DFT results

Task: estimate the r2SCAN+rVV10 result for Ta2N(10-10) on top of YSi(010).
Answer: separation work 2.35 J m⁻², minimum distance across the interface d_min 2.37 Å and work function difference (Ta2N minus YSi) 1.76 eV

Task: estimate the r2SCAN+rVV10 with HSE06 band edges result for the Al(100)/Ta2O5(110) contact, coincidence cell 3 (remark: this method failed a lab check: a barrier's change between two metals on one substrate).
Answer: Schottky barrier height for electrons 0.558 eV and Schottky barrier height for holes 4.13 eV

Task: estimate the r2SCAN+rVV10 with HSE06 band edges result for the NaI(110)/ZrSe3(001) interface.
Answer: valence band lineup (NaI measured from ZrSe3) -0.348 eV and conduction band lineup (NaI measured from ZrSe3) 3.17 eV

Q: What does r2SCAN+rVV10 with HSE06 band edges give for the BaO2(001)/BeS(110) interface?
A: The valence band lineup (BaO2 measured from BeS) is 1.63 eV and the conduction band lineup (BaO2 measured from BeS) is 1.41 eV.

Q: What does r2SCAN+rVV10 with HSE06 band edges give for the SmSI(0001)/CuGaS2(110) interface (remark: 4f levels left out)?
A: The valence band lineup (SmSI measured from CuGaS2) is -0.598 eV and the conduction band lineup (SmSI measured from CuGaS2) is 0.394 eV.

Q: What does HSE06 + spin-orbit coupling give for GaAs0.8125Sb0.1875/AlP0.5625Sb0.4375 on GaAs(001)?
A: The conduction band lineup (AlP0.5625Sb0.4375 measured from GaAs0.8125Sb0.1875) is -0.0606 eV, the valence band lineup (GaAs0.8125Sb0.1875 measured from AlP0.5625Sb0.4375) is 0.305 eV, the theoretical band gap Eg of GaAs0.8125Sb0.1875 is 0.989 eV and the theoretical band gap Eg of AlP0.5625Sb0.4375 is 1.23 eV.

Task: estimate the r2SCAN+rVV10 result for Co2Si(001) on top of Cu3Sn(100).
Answer: separation work 2.98 J m⁻², minimum distance across the interface d_min 2.38 Å and work function difference (Co2Si minus Cu3Sn) 0.0146 eV

Task: estimate the r2SCAN+rVV10 result for P42/mnm IrO2(100) on Pm-3m FeCo(110).
Answer: separation work 3.65 J m⁻², minimum distance across the interface d_min 1.87 Å and work function difference (IrO2 minus FeCo) 1.29 eV